Mo(PhEt) adsorbed on Mo(111), PhEt: ethylbenzene; optB88-vdW//rev-vdW-DF2 (remark: the same calculation in rev-vdW-DF2 missed its lab check); formation energy relative to Mo(s), CH4(g) and H2(g): 5.15 eV
cubic RhAl (rhodium aluminide) (Pm-3m), free-standing [110] nanowire (d = 0.8 nm), 16 atoms per unit cell, composition Al8Rh8; RPBE on rescaled r2SCAN geometries (remark: not checked against measurements); E − E_bulk per atom at 0 K: 0.908 eV atom⁻¹; excess energy per unit nominal surface area at 0 K: 2.14 J m⁻²
Cu2O(100) with 5.6×10¹⁴ cm⁻² bridging OH (copper native oxide model), reaction O-H* + Ru(EtCp)(dmpd) → O-Ru(dmpd)* + EtCpH (Ru(EtCp)(dmpd) = (2,4-dimethylpentadienyl)(ethylcyclopentadienyl)ruthenium), A = 1.43 nm², P = 10 Pa; transition-state theory on optB88-vdW//r2SCAN+rVV10 (remark: r2SCAN+rVV10 missed its lab check on sticking probabilities; a higher saddle may lie on the way; crowded by its periodic images; with estimated vibrations); log10 of the surface reaction rate constant relative to the adsorbed state, k in s⁻¹, T = 250 °C: -4.9
c-silicon, substitutional Sn impurity adjacent to a substitutional Pt impurity, total magnetic moment 1 μB for q = +1 and 0 μB for q = 0; HSE06 (remark: the spin is unsure); (+/0) level relative to the valence band maximum: 0.34 eV; (+/0) level's depth below the conduction band minimum: 0.80 eV
ZrO2, tetragonal, S.G. P42/nmc, cation sites 3.12% Ga and 3.12% Ta, zero pressure, one Zr30GaTaO64 SQS; LDA (remark: not checked against measurements); theoretical VBM–CBM gap (counting any defect levels): 3.80 eV
wurtzite AlN with B on 8.33% of the cation sites and Y on 8.33% of the cation sites, stress-free, one quasi-random Al40B4Y4N48 cell; PBEsol; open-circuit LA velocity along c, vL^D: 9.79 km/s
RuCl* dissociation to Ru* and Cl* on Ru(0001) at a preadsorbed O coverage of 11.8 nm⁻², 1.02 nm² of surface per periodic cell; RPBE//rev-vdW-DF2 (remark: this method puts whole depositions too far uphill); energy change of the surface reaction, each species adsorbed on its own: 0.86 eV
amorphous WO3 slab model of tungsten native oxide with 4.1 OH/nm² relative to an amorphous SiO2 slab with 4.1 OH/nm², initial uptake of MoOCl4 with no inhibitor, p_precursor = 10 Pa; transition-state theory on ωB97M-V//r2SCAN+rVV10 (no better than guessing on published processes) (remark: r2SCAN+rVV10 missed its lab check on sticking probabilities; first steps on ideal surfaces, not a film's selectivity; one patch of a glass that a learned potential made; the slab has a lower form; this approach missed its lab check on selectivity; uptake on oxidised W may be too low); log10 of the uptake rate ratio, surface-oxidized W versus SiO2, 250 °C: -1.8; log10 of the uptake rate ratio, surface-oxidized W versus SiO2, 400 °C: -1.2; log10 of the uptake rate ratio, surface-oxidized W versus SiO2, 550 °C: -0.7
wurtzite GaN (P63mc), interstitial F, in its lowest form at each charge; r²SCAN (remark: not checked against measurements); relaxation volume for q = +1, EF at the VBM: 11.8 Å^3; relaxation volume in charge state +1 with the Fermi level at the conduction band minimum: 17.5 Å^3; strain derivative of the defect formation energy, dE_f/dε, for biaxial tension in the (001) plane, q = +1, EF at the VBM: -106 meV/%; strain sensitivity of the defect formation energy under [100] uniaxial tensile stress, signed minimum over orientations (q = +1, Fermi level at VBM): -47 meV/%; upper limit over orientations of the formation energy vs. tensile strain slope, uniaxial stress along [100], charge +1, Fermi energy at the valence band edge: -30 meV/%
Cl at the Cu(111)/bcc Ta(110) coincidence interface, 1 solute per 0.78 nm², 14:10 surface unit cell match, twist angle 10.2°, Ta strain 3.1% and -2.7%; RPBE (remark: the same calculation in r2SCAN missed its lab check; an idealized interface, with no sites tried inside the Ta; the conductor would break within itself first); Rice-Wang change in cleavage work per impurity atom (negative when embrittling), impurity left on the Ta side of the cleaved interface: -3.71 eV
surface dissociation step NHNH* + * → NHN* + H* on N/Ti-terminated TiN(100); rev-vdW-DF2 (remark: this method missed its lab check); reaction barrier measured from the adsorbed reactant: 1.52 eV; energy of the activated complex relative to the reactant in the gas phase: -0.52 eV
AlBr2I(ads) → AlBrI(ads) + Br(ads) on Al-terminated Al3Ti(110); optB88-vdW//rev-vdW-DF2 (remark: this method puts whole depositions too far uphill); energy change of the surface reaction, each species adsorbed on its own: 0.07 eV
3C-silicon carbide, Si-site vacancy adjacent to a C-site vacancy, lowest formation energy configuration for each q; r²SCAN (remark: not checked against measurements); relaxation volume in charge state 0: -1.1 Å^3; rate of change of formation energy with (001) in-plane biaxial tensile strain at charge 0: 22 meV/%; strain sensitivity of the defect formation energy under [110] uniaxial tensile stress, signed minimum over orientations (q = 0): -20 meV/%; strain derivative of the defect formation energy for uniaxial stress along [110] (tensile strain positive), charge state 0, maximum over defect orientations: 43 meV/%
non-crystalline In–Ga–Zn oxide with [In]:[Ga]:[Zn] = 5:1:6, O atom (bonded to 2 In and 1 Zn; 2.86 Å from the defect) at interstitial H (charge +1; as a hydroxyl; nearest metals Zn at 2.3 Å, Zn at 2.5 Å, In at 2.5 Å, In at 2.7 Å and In at 2.9 Å); r²SCAN (remark: such values missed their lab check; a learned potential made the glass); ¹⁷O NMR quadrupolar coupling parameter C_Q: 4.68 MHz; EFG asymmetry parameter η: 0.59
reaction Ir(cyclo[CCHCHCHCH])(CO)2* → Ir(CO)2* + cyclo[CCHCHCHCH]* on Si-terminated IrSi(011) (axes b < a < c); harmonic transition-state theory on rev-vdW-DF2 (remark: this method missed its lab check on barriers); decadic logarithm of the forward rate coefficient in s⁻¹ at 200 °C: 5.3; decadic logarithm of the forward rate coefficient in s⁻¹ at 300 °C: 6.8; decadic logarithm of the forward rate coefficient in s⁻¹ at 400 °C: 7.9; log10 of the reverse rate constant in s⁻¹ at 300 °C, per site at unit coverages: 4.2
H3PO4-induced Si–H bond breaking in the silicon model cluster SiH(SiH3)2–H in water, 3 additional explicit water molecules, 1 M etchant, direct pathway without adduct formation; ωB97M-V/SMD//B3LYP-D4 (remark: this method missed its lab check); Gibbs energy change ΔG for forming the prereaction complex from the separated reactants at 25 °C: 30.3 kJ/mol; ΔG‡ vs. separated reactants (Si–O formation, Si–H cleavage, 2 H transfers, 25 °C): 113.0 kJ/mol; ΔG of the product complex vs. separated reactants (25 °C): -23.8 kJ/mol
isolated system of one neutral beryllium atom and one neutral sulfur atom, lowest-lying state found, unrestricted orbitals; scalar-relativistic r2SCAN; net number of unpaired spins at a separation of 0.3 Å: 0.00; net number of unpaired spins at a separation of 0.35 Å: 0.00; net number of unpaired spins at a separation of 0.4 Å: 0.00; net number of unpaired spins at a separation of 0.45 Å: 0.00; net number of unpaired spins at a separation of 0.5 Å: 0.00; net number of unpaired spins at a separation of 0.6 Å: 0.00
TaN (P-6m2), free-standing 0.43 nm diameter [2-1-10] nanowire, 4 atoms per repeat, as Ta2N2; RPBE on rescaled r2SCAN geometries (remark: this method missed its lab check on elements' work functions); Φ: 4.09 eV
gas-phase ion-pair formation e⁻ + AlMe3(PH3) → AlMe3⁻ + PH3⁺ + e⁻; B2GP-PLYP-D3(BJ)//ωB97X-D3(BJ) (remark: not checked against measurements); thermochemical threshold at 0 K: 10.25 eV
a free-standing (101) film of 5 cation layers cut from tetragonal (P42/nmc) Hf0.5Zr0.5O2, indexed on a 3.6 × 3.6 × 5.2 Å cell, Hf and Zr in alternate planes, with 1 × (O replaced by 2 F) on each face per 45 Å² cell; one-shot HSE06 on r2SCAN+rVV10 orbitals and geometries (remark: this method missed its lab check; the k-mesh can miss a band edge); ionisation potential from the bulk valence band maximum at the higher-vacuum-level face: 9.14 eV; E_vac − E_VBM(bulk) on the side with the lower vacuum level: 9.10 eV
gas-phase dissociation SbH2(NMe2) → SbH2 + NMe2; B2GP-PLYP-D3(BJ)//ωB97X-D3(BJ) (remark: not checked against measurements); BDE(0 K): 2.06 eV
isolated system of one neutral argon atom and one neutral rubidium atom, zero of energy at infinitely separated atoms, lowest electronic state obtained; scalar-relativistic MP2 (remark: not checked against measurements); interatomic potential at 2.6 Å: 0.721 eV; interatomic potential at 2.8 Å: 0.369 eV; interatomic potential at 3 Å: 0.198 eV; interatomic potential at 3.25 Å: 0.101 eV; interatomic potential at 3.5 Å: 0.058 eV
proton bound to O at the 180° domain wall on (100) in tetragonal BaTiO3, epitaxially strained to SrTiO3 (a and b fixed), charge state q = +1, defect at fractional coordinates (0, 0.5, 0.5) of the non-polar parent cell, one defect per 65 Å² of wall, planar wall motion; HSE06 on r2SCAN+rVV10 geometries (remark: not checked against measurements; may not be converged with the cell's length); intrinsic domain-wall motion barrier (no defect) for the same wall area: 0.413 eV
SiClOC(CH3)(CHC(CH3)(O))* → SiOC(CH3)(CHC(CH3)(O))* + Cl* on Ni/Si-terminated NiSi(111); harmonic transition-state theory on RPBE//rev-vdW-DF2 (remark: the surface itself rearranges); log10 of the reverse rate constant in s⁻¹ at 300 °C, per site at unit coverages: -0.9